Calculated properties

With Stillinger-Weber (force field), we obtain for sphalerite (zinc sulfide) (-1% uniaxial strain along [111]) an elastic strain energy of 0.418 meV/atom and a uniaxial stress (tension positive) of -0.553 GPa.
Calculations on wurtzite lithium iodide (+1.5% shear strain between [11-20] and [0001]) with PET-OMat-S (machine-learned potential) yield an elastic strain energy of 0.108 meV/atom and a shear stress component of 0.073 GPa.
With optB88-vdW, we obtain for B2NP (space group P-4m2) (+3% uniaxial strain along [001]) an elastic strain energy of 11.05 meV/atom and a uniaxial stress (tension positive) of 13.28 GPa.
Calculations on hexagonal titanium diboride (+2% biaxial strain in the (0001) plane) with DFT-PBEsol yield an elastic strain energy of 13.92 meV/atom and an average in-plane normal stress (+ tensile, − compressive) of 12.90 GPa.
Calculations on alpha-gallium nitride (-0.75% biaxial strain in the (0001) plane) with GFN1-xTB (tight binding) yield an elastic strain energy of 0.987 meV/atom and an average in-plane normal stress (+ tensile, − compressive) of -1.646 GPa.
With CHGNet 0.3.0 (machine-learned potential), we obtain for cubic AuGa₂ (space group Fm3̄m) (-1.5% uniaxial strain along [001]) an elastic strain energy of 0.113 meV/atom and a uniaxial stress (tension positive) of -0.151 GPa.
Calculations on zinc-blende ZnSe (space group F-43m) (+2% biaxial strain in the (111) plane, other dimensions held) with PET-OMat-S+D3(BJ) (machine-learned potential) yield an elastic strain energy of 8.239 meV/atom and an average in-plane normal stress (+ tensile, − compressive) of 2.756 GPa.
Calculations on tetragonal Mg₃ZnO₄ (space group P4/mmm) (-2.4% biaxial strain in the (001) plane, other dimensions held) with PW91 yield an elastic strain energy of 13.44 meV/atom and an average in-plane normal stress (+ tensile, − compressive) of -10.05 GPa.
Calculations on W (space group Im-3m) (+2% biaxial strain in the (111) plane, other dimensions held) with GFN1-xTB (tight binding) yield an elastic strain energy of 26.22 meV/atom and an average in-plane normal stress (+ tensile, − compressive) of 11.28 GPa.
Calculations on hcp magnesium (+3% biaxial strain in the (0001) plane) with DFT-PBEsol (remark: doubtful) yield an elastic strain energy of 9.441 meV/atom.
Calculations on rorisite (CaFCl) (+3% biaxial strain in the (001) plane) with optB88-vdW yield an elastic strain energy of 8.329 meV/atom and an average in-plane normal stress (+ tensile, − compressive) of 2.468 GPa.
With Tersoff (force field), we obtain for 3C-silicon carbide (+0.5% biaxial strain in the (001) plane) an elastic strain energy of 0.673 meV/atom and an average in-plane normal stress (+ tensile, − compressive) of 2.072 GPa.